DFT results

formula & space group & case & method & remark & result \\
\hline
In2Ga2SeTe3 & Fmm2 & - & rev-vdW-DF2 & doubtful: it includes the strain energy of another functional's geometry & formation energy -0.33 eV/atom \\
SiGeO4 & #4 & (001) plane strained biaxially by +1.5% & RPBE & - & mean electron effective mass 0.57 m_e \\
Ta5P6 & #193 & (10-10) plane strained biaxially by +2.25% & PBEsol & - & volume 16.8 Å³/atom \\
In4HgMgS8 & #216 & (110) plane strained biaxially by +3% & PBEsol & - & mean electron effective mass 0.08 m_e \\
PbZnEr & #216 & (001) plane strained biaxially by -3% & SevenNet-l3i5 (machine-learned potential) & not the ground state & volume 23.7 Å³/atom \\
In2B2SbAs2P & #25 & - & PET-OMat-S (machine-learned potential) & - & volume 21.4 Å³/atom \\
AuCu3-type Sn3Y & - & [111] axis strained by -3.6%, remaining dimensions unchanged & r2SCAN & - & lowest optical phonon at the zone centre (negative if imaginary) 69.57 cm⁻¹ \\
NaLiNb2O6 & R3 & - & PBEsol & doubtful & mean electron effective mass 1.43 m_e \\